Calculated properties

Compound & Space group & Case & Theory & Result \\
\hline
BaSrMg & Imma, #74 & at the lattice parameters of BaCaMg & DFT-r2SCAN & mean nearest-neighbour distance 3.656 Å; average Sr-site bond length (12 nearest neighbors) 3.893 Å \\
NiCuSb$_{2}$ & P-3m1, #164 & +2% (11-20) biaxial strain, out-of-plane dimension fixed & DFT-r2SCAN & mean nearest-neighbour distance 2.619 Å; shortest center-to-vertex distance in the Sb coordination polyhedron 2.635 Å; maximum first-shell bond length around antimony 2.782 Å \\
LiSnF$_{3}$ & R3m, #160 & at the lattice parameters of LiGeF$_{3}$ & DFT-r2SCAN & mean nearest-neighbour distance 1.957 Å \\
PbSiO3 & Pm-3m & -4.5% biaxial strain in the (001) plane, other dimensions held & DFT-r2SCAN & mean nearest-neighbour distance 1.935 Å; shortest center-to-vertex distance in the Si coordination polyhedron 1.772 Å; maximum first-shell bond length around silicon 1.855 Å \\